Computed values

Compound  Symmetry  Case  Method  Electronic DOS in a window of about ±0.2 eV centered on the Fermi energy [states/eV per atom]
ZrGa2  Cmmm  (010) surface, 19.2 Å film  r²SCAN  0.356
Sc₃FeGa₃Sn₂  P6̄2m, hexagonal  -  HSE06  0.128